With HSE06, we obtain for NbPd2Zn (I4/mmm, tetragonal) a D(E) averaged from about 0.4 eV below to about 0.4 eV above E_F of 0.598 states/eV per atom.